TiSi$_2$(001) (Strukturbericht C54, clean surface), surface Ti atom (bonded to 8 Si, and to O of the adsorbate; 0.2 Å above the adsorbate-free surface's top heavy atom) beside intact adsorbed OH, surface concentration Γ = 0.64 nm⁻²; r²SCAN ΔSCF on r²SCAN+rVV10 geometries (remark: its lab check passed, but had no case like this; the thin slab distorts; the surface is metastable, as it has a lower form); Ti 2p3/2 core-level shift with respect to the substrate line 1.11 eV; initial-state part of BE(Ti 2p3/2) − BE(substrate Ti 2p3/2) 1.31 eV; core-hole screening contribution to the Ti 2p3/2 BE shift relative to the substrate signal -0.20 eV
initially clean NiAl(110) after adsorption of 1.1 O atoms per nm², 0.92 nm² slab cell; r²SCAN+rVV10; initial mean Bader charge of surface Ni later bonded to 1 added O -1.81 e; final-state mean Bader charge of surface nickel bonded to 1 added O -1.16 e; avg. Ni-Al back bond length, surface before modification, intact bonds, surface Ni with 1 added O 2.448 Å; d$_{bb}$(Ni–Al), mean over intact back bonds, after modification, surface Ni bonded to 1 added O 2.484 Å
isolated neutral Xe–Hg diatomic system, for the lowest state found, signed by the polarity of the mercury end; scalar-relativistic r²SCAN; dipole moment at R = 2.6 Å -2.11 D; dipole moment at R = 2.8 Å -1.61 D; dipole moment at R = 3 Å -1.18 D; dipole moment at R = 3.25 Å -0.77 D; dipole moment at R = 3.5 Å -0.48 D; dipole moment at R = 3.75 Å -0.29 D
ZB Al$_{0.75}$Sc$_{0.25}$N:Zn,O (2.08% of cations replaced by Zn, 2.08% of anions by O), zero pressure, one Al$_{35}$Sc$_{12}$ZnN$_{47}$O SQS; DFT (LDA) (remark: not checked against measurements); energy relative to the wurtzite-type (B4) structure 95.1 meV per formula unit
bare Ir(111), F atom (bonded to Mo; F-Mo 1.86 Å) of intact adsorbed MoF6, coverage 0.98 per nm²; r²SCAN ΔSCF on r²SCAN+rVV10 geometries (remark: not checked against measurements; partly dissociated, with a bond stretched by over 18%); F 1s initial-state shift vs. Mo-bound F in MoF$_6$(g), adsorbate-free surface work function added -1.96 eV
ruthenium aluminide (RuAl) (Pm$\bar{3}$m), tantalum-on-aluminum substitution (TaAl), chemical potentials bounded by the elemental phases or spontaneous vacancy formation, competing compounds not considered; optB86b-vdW on r²SCAN geometries (remark: not checked against measurements); Ta impurity formation energy in the Ru-rich limit, referenced to bulk Ta -1.71 eV; Ta impurity formation energy in the Al-rich limit, referenced to bulk Ta -0.45 eV
gas-phase H2O activation by RhCl(PF3)2 through oxidative addition to yield RhH(OH)Cl(PF3)2; ωB97X-D3(BJ) (remark: a species has a lower, rearranged form); S(products) − S(reactants) at 298 K and 1 bar -147.7 J/(mol K); ZPE contribution to the enthalpy of reaction 2.6 kJ mol⁻¹
SiBrCl_ads → SiCl_ads + Br_ads on silicon-terminated tetragonal MoSi$_2$(112); harmonic transition-state theory on rev-vdW-DF2 (remark: this method missed its lab check on barriers); log10 of the forward rate constant in s⁻¹ at 200 °C 10.7; log10 of the forward rate constant in s⁻¹ at 300 °C 11.0; log10 of the forward rate constant in s⁻¹ at 400 °C 11.2
isolated neutral Al–Ga diatomic system, lowest-lying state found, central collision (b = 0), energy in the centre-of-mass frame; scalar-relativistic PBE0 (remark: not checked against measurements); r$_{min}$(E = 1 eV) 1.845 Å; r$_{min}$(E = 3 eV) 1.710 Å; r$_{min}$(E = 10 eV) 1.468 Å; r$_{min}$(E = 30 eV) 1.186 Å; r$_{min}$(E = 100 eV) 0.898 Å; r$_{min}$(E = 300 eV) 0.684 Å
6-cation-layer free-standing (001) slab of C2/m θ-Al$_2$O$_3$, indexed with a = 11.8 Å, b = 2.9 Å, c = 5.6 Å, no adsorbates; r²SCAN+rVV10 (remark: not checked against measurements); energy of the crystal that it was cut from relative to the bulk α (corundum, R-3c) phase 76.9 meV per cation
a-InGaZnO$_4$ (cooling rate 270 K/ps), O atom (bonded to 2 Ga and 2 Zn; 3.41 Å from the defect) at interstitial H (charge +1; as a hydroxyl; nearest metals Ga at 2.5 Å, Zn at 2.5 Å, Ga at 2.7 Å, Ga at 3.4 Å and In at 3.4 Å); DFT-r2SCAN (remark: such values missed their lab check; a learned potential made the glass); ¹⁷O quadrupole coupling C_Q (eQV_zz/h) -1.88 MHz; η$_Q$ 0.37
4H-silicon carbide (P6$_3$mc), interstitial nitrogen atom ($\mathrm{N_{i}}$), 4H polytype, charge -1, C1 symmetry, local vibrational mode: the highest of 2, an asymmetric C-N-Si stretch; RPBE at r²SCAN's lattice; ω$_{harm}$ 1288 cm-1
breaking of the Si-O bond in a cluster model of SiO$_2$, Si(OH)$_3$-OSiH$_3$, on reaction with HF$_2$⁻ in the aqueous phase, with 3 extra explicit water molecules and 1 M etchant, via an associative route; ωB97M-V/SMD//B3LYP-D4 (remark: this method missed its lab check); electronic energy ΔE of the prereaction complex referenced to the free reactants -51.4 kJ mol⁻¹; ΔE$_{elec}$ of TS1 (Si–F formation, H transfer) vs. separated reactants -21.9 kJ mol⁻¹; electronic energy of INT (adduct) relative to infinitely separated reactants -47.6 kJ mol⁻¹; E$_{elec}$(TS2, Si–O breaking and H transfer) − E$_{elec}$(separated reactants) -31.3 kJ mol⁻¹; electronic energy of the post-reaction complex with respect to the separated reactants -60.9 kJ mol⁻¹
IrCl(CO)$_3$* on Al/Ir-terminated IrAl(110); detailed balance with unit sticking on r²SCAN+rVV10//rev-vdW-DF2 (remark: the same calculation in rev-vdW-DF2 missed its lab check on binding energies; some starts fell apart, so it may be short-lived); base-10 logarithm of the desorption rate constant in s⁻¹ at 200 °C -17.7; base-10 logarithm of the desorption rate constant in s⁻¹ at 300 °C -11.4; base-10 logarithm of the desorption rate constant in s⁻¹ at 400 °C -6.9
hcp Ru(0001) roughened by 0.5 monolayer of its own atoms on random lattice sites and then under a thin melt-quenched RuO2 layer, layer of 41 atoms per nm², mean of 2 samples, 101 Å² surface cell; DFT-r2SCAN (remark: a learned potential made the layer); mean Ru-O nearest-neighbour distance for bonds between added atoms and the substrate 2.01 Å; mean Ru–Ru bond distance between adsorbed atoms and the substrate 2.83 Å
amorphous ternary oxide containing indium and gallium in a mole ratio of 1 to 5, Ga atom (with a share of the trapped electrons; neighbours O at 1.88, 1.92 and 2.02 Å; nearest metal Ga at 2.48 Å; 2.39 Å from the defect) at interstitial H (charge -1; as a hydroxyl; nearest metals Ga at 2.4 Å, Ga at 2.4 Å, In at 2.5 Å, In at 2.6 Å and Ga at 3.0 Å); DFT-r2SCAN (remark: such values missed their lab check; a learned potential made the glass; metals trap two of the electrons, and in HSE06 such forms are almost never as stable as charge +1); C_Q(⁷¹Ga) -23.5 MHz; η$_Q$ 0.89